First-principles data

We ran r²SCAN+rVV10 on K3InAs2 [Ibam] and found that its formation energy is -0.60 eV per atom.
We ran HSE06 on MgBe2(PO4)2 [C2/c] and found that its calculated bandgap energy is 7.70 eV.
When As on Se's site in cristobalite-like GeSe2 [I-42d] is calculated with the study of a defect (r²SCAN+rVV10, against HSE06's band edges), the defect formation energy (DFE) with E_F at the center of the band gap, under defect-favoring growth conditions is 0.95 eV.
We ran r²SCAN+rVV10 on PdHfS2 [P3m1] and found that its net spin moment is 0.00 μ_B/atom.
When the (131) surface of BaIrAs2 [Cmcm] is calculated with PBEsol, the γ_surf is 0.76 J/m2.
We ran r2SCAN on PbZrO₄ [Pc] and found that its atomic volume is 12.6 Å³ per atom.
When NaCaZrNbO6 [P21] (elements: metals) is calculated with r2SCAN, the minimum site-exchange energy of two unlike atoms is 0.25 eV.
We ran r2SCAN on MnCo [Pm-3m] and found that its density is 8.25 g/cc, its energy above the convex hull of competing phases is 70 meV per atom, its cohesive energy (E_coh) is 4.08 eV per atom and its density of states at the Fermi level is 0.74 per eV per atom.
When Ca2FeGaO5 [Pnma] is calculated with HSE06, the calculated bandgap energy is 3.28 eV.
We ran r2SCAN on Nb2InN [P63/mmc] and found that its modulus of rigidity is 74 GPa and its Young's modulus of elasticity is 193 GPa.
We ran r2SCAN on the (001) facet of Au₂Al₃Pb [P4/nmm] and found that its electron work function is 3.53 eV.
When IrSb [P63/mmc] is calculated with r2SCAN, the density is 13.34 g/cc, the energy above the convex hull of competing phases is 95 meV per atom, the cohesive energy (E_coh) is 5.07 eV per atom and the density of states at the Fermi level is 0.45 per eV per atom.
We ran r²SCAN+rVV10 on the (001) facet of Li₂H₄TeO₆ [C2/m] (remark: perhaps lowered by a distortion) and found that its γ_surf is 0.76 J/m2.
When Th₅Be₄Ga₂Ge₂Si₃ [Cmcm] is calculated with r2SCAN, the atomic volume is 19.5 Å³ per atom.
We ran r2SCAN on Nd₅Er₉Pt₆ [Cm] and found that its modulus of rigidity is 17 GPa and its Young's modulus of elasticity is 46 GPa.
When Sr₃Pb₂SnTe₆ [C2/m] is calculated with r2SCAN, the calculated bandgap energy is 1.72 eV.